First-principles data

| compound | space group | case | method | remark | result |
|---|---|---|---|---|---|
| otherwise clean Si(001)-2×1, strained by −3.0% in its plane | - | reaction SiH3* → SiH2* + H* (decomposition of an adsorbed fragment; the group's H moves to a surface Si atom that is three or more bonds from its site, and its Si atom bonds to a surface Si atom that is two bonds from its site) at the two atoms of one dimer (Si-SiH3 and Si-H), 2.22 nm² cell | transition-state theory on RPBE//r²SCAN+rVV10 | r2SCAN+rVV10 missed its lab check on barriers; a state with two lone dangling bonds may have a lower, spin-polarized form | log10 of the rate constant in s⁻¹ at 400 °C 2.2; log10 of the rate constant in s⁻¹ at 600 °C 4.4; log10 of the rate constant in s⁻¹ at 800 °C 5.8; log10 of the rate constant in s⁻¹ at 1000 °C 6.7 |
| monoclinic indium gallium zinc oxide (InGaZnO4) | No. 10 | missing In atom complexed with Sn incorporated on the In sublattice (v_In–Sn_In), Ga and Zn ordered in rows, charge -1, spin 1/2, on the In site with 6 O at a mean 2.19 Å and the In site with 6 O at a mean 2.19 Å, about C1 symmetry, nucleus: O with 1 Zn at 2.02 Å and 2 In at 2.23 Å, with the most spin | hybrid DFT (HSE06) | - | PAW-sphere p spin population of the atom 0.724 electrons |
| 4H-SiC | - | Ti in an interstitial position (Ti_i), 4H polytype, charge +2, spin 1, about C3v symmetry, nucleus: C with 4 Si at 1.87 to 2.05 Å and 1 Ti at 2.09 Å, 2.09 Å from the atom with the most spin, mean of 3 alike | r²SCAN on HSE06 geometries | in a test radical the isotropic part was over 25% off the all-electron value | ¹³C isotropic hyperfine parameter a_iso 0.69 MHz; axial component b of the carbon-13 hyperfine tensor (A∥ = a + 2b) -1.52 MHz |
| InAs (F-43m) with Cd on 6.25% of the In sites (1.1×10²¹ cm⁻³) | - | periodic array of neutral dopants, at the undoped r2SCAN+rVV10 lattice, no spin-orbit coupling | DFT (r2SCAN) | not checked against measurements | Fermi level depth below the valence band maximum (undoped host, rigid-band approximation, same hole concentration) 0.282 eV; Fermi-level DOS of the undoped crystal in the rigid-band approximation (RBA) at the same hole density p 6.3e+21 per eV per cm³ |
| α-Al2O3 | - | Mg incorporated on the Al sublattice complexed with C incorporated on the Al sublattice (Mg_Al–C_Al), charge 0, C1 symmetry, local vibrational mode: the 2nd highest of 3 | PBEsol at r²SCAN's lattice | its lab check passed, but had no case like this | wave number within the harmonic approximation 1351 cm⁻¹ |
| gas-phase ion-pair formation e⁻ + aniline → Ph⁺ + NH2⁻ + e⁻ | - | - | ωB97M-V//ωB97X-D3(BJ) | not checked against measurements | 0 K thermochemical threshold energy 11.89 eV |
| free-standing (112) slab of tetragonal (P42/nmc) HfO2 with 8 cation layers | - | indexing cell 3.6 × 3.6 × 5.2 Å, biaxial strain: -3%, adsorbates: none | r²SCAN+rVV10 | not checked against measurements | in-plane stress σ along the 4.89 Å cell vector (bulk reference at the same strain, + tensile, − compressive) -16.29 GPa; normal stress in the film plane at 90° to the 4.89 Å cell edge for bulk material under identical strain (compression negative) -5.45 GPa; absolute off-diagonal in-plane stress σ_xy of the equally strained bulk crystal (x ∥ 4.89 Å lattice vector) 0.02 GPa |
| clean (0001) surface of ruthenium | - | band of the antisymmetric deformation of CH3 bonded to Ru and Si (mixed with the antisymmetric deformation of CH3 bonded to Si; the higher in wavenumber of 2 such; 2 modes per cell) at the reacting site before the step Cl* + SiMe3* → SiMe3Cl (earlier: SiMe3Cl dissociates at its bond to Cl), lateral cell size 1.0 nm² | r²SCAN+rVV10 | such values missed their lab check in r2SCAN+rVV10 | minimum harmonic wavenumber among the band's modes 1420 cm⁻¹; harmonic vibrational frequency of the band's highest mode 1435 cm⁻¹ |
| bare InP(110) | - | etch step HBr(g) → Br (on 1 In) + H (on 1 P) (HBr splitting its H-Br bond, starting over In and P), 1.47 nm² cell | HSE06-D3(BJ)//r²SCAN+rVV10 | not checked against measurements | adsorption energy E_ads prior to reaction, with negative values for exothermic adsorption -0.49 eV; reaction energy relative to the separated reactants -1.66 eV; reaction energy of the same dissociation from separated reactants to the lowest-energy product found (bonding may differ from the equation) -1.82 eV |
| orthorhombic (oIII, Pca2_1) HfO2 with 1.56% of its oxygen sites left vacant without charge compensation | - | coherent with the polar phase's (001) plane at -2% biaxial strain, in its own energetically preferred orientation, Hf32O63 simulation cell | r²SCAN+rVV10 | - | effective CN of Hf 6.6; average bond length of Hf 2.129 Å; effective CN of O 3.4; average bond length of O 2.128 Å |
| C-type Y2O3 | - | Ru in an interstitial position (Ru_i), Δμ_i = 0 for all elements, relative to the elemental phases | hybrid DFT (HSE06) | a lower state may be missing; a hybrid suits this metal reservoir poorly; not checked against measurements | formation energy (E_F = E_g/2) 2.74 eV; thermodynamically stable charge state at E_F = E_VBM + E_g/2 2 e; formation energy (charge +4, Fermi level at VBM) -4.99 eV; formation energy (charge +3, Fermi level at VBM) -4.47 eV; formation energy (charge +2, Fermi level at VBM) -2.91 eV; formation energy (charge +1, Fermi level at VBM) 0.72 eV |
| α-quartz SiO2 | No. 154 | F incorporated on the O sublattice (F_O), charge -1, atom: Si with 3 O at 1.67 to 1.74 Å, 1 F at 1.72 Å and 1 Si at 2.41 Å, 1.2 Å from the defect | PBEsol ΔSCF on r²SCAN geometries | such values missed their lab check; the frozen core may make Si's shifts 10 to 20% too large | Si 2p core-level binding energy shift from the defect-free crystal -1.84 eV |
| the reaction Ti(NH2)(HI)I2* → Ti(NH2)I2* + HI* on N/Ti-terminated TiN(100) | - | - | optB88-vdW//rev-vdW-DF2 | the same calculation in rev-vdW-DF2 missed its lab check; a bond is so stretched that an adsorbate may be little more than its pieces; the path may not begin at the reactant's pose | barrier height from the adsorbed reactant to the transition state 0.13 eV |
| a-InGaZnO (In:Ga:Zn = 1:1:2) | - | Ga atom (neighbours O at 1.81, 1.84 and 1.85 Å; H at 1.66 Å; nearest metal Zn at 2.98 Å; 1.66 Å from the defect) at an O vacancy holding one H (charge +1; as H on metal; the missing O was bonded to 1 Ga and 2 Zn; nearest metals Ga at 1.8 Å, Zn at 2.0 Å, Zn at 2.5 Å, Zn at 3.5 Å and Zn at 3.7 Å) | DFT (r2SCAN) | such values missed their lab check; a learned potential made the glass | C_Q(⁷¹Ga) -12.1 MHz; asymmetry parameter η of the electric field gradient tensor 0.60 |
| a free-standing (112) film of 5 cation layers cut from tetragonal (P42/nmc) ZrO2 | - | indexed on a 3.6 × 3.6 × 5.2 Å cell, bare, held to its symmetry | one-shot HSE06 on r²SCAN+rVV10 orbitals and geometries | this method missed its lab check; keeps its phase only while its symmetry is held; the k-mesh can miss a band edge | ionisation energy from the bulk band edge (mean of both faces) 7.26 eV |
| reaction IrO(EtCp)* → IrO* + (EtCp)* on Ir(211) | - | - | r²SCAN+rVV10//rev-vdW-DF2 | this method puts whole depositions too far uphill | ΔE_rxn (species adsorbed separately) -0.99 eV |